Simulation summary

- α-Al2O3, Ge–O complex (Ge_{Al}–O_{i}), charge 0, spin 1/2, about C1 symmetry, nucleus: O with 4 Al at 1.82 to 1.99 Å, 2.16 Å from the atom with the most spin: PBEsol on HSE06 geometries (remark: this charge is never the stable one) isotropic ¹⁷O HFCC -30.0 MHz, anisotropic ¹⁷O hyperfine coupling constant b (A∥ = a + 2b) -9.28 MHz, eQV_zz/h at the ¹⁷O nucleus 1.82 MHz, Voronoi spin population of the atom 0.054 electrons
- m-HfO2, Ti–O complex (Ti_{Hf}–O_{i}), charge -1, spin 1/2, about C1 symmetry, nucleus: O with 2 O at 2.03 to 2.30 Å and 3 Hf at 2.12 to 2.32 Å, part of the defect and with the most spin: PBEsol on HSE06 geometries (remark: this charge is never the stable one) isotropic ¹⁷O HFCC -37.4 MHz, anisotropic ¹⁷O hyperfine coupling constant b (A∥ = a + 2b) -82.8 MHz, eQV_zz/h at the ¹⁷O nucleus -7.00 MHz, Voronoi spin population of the atom 0.522 electrons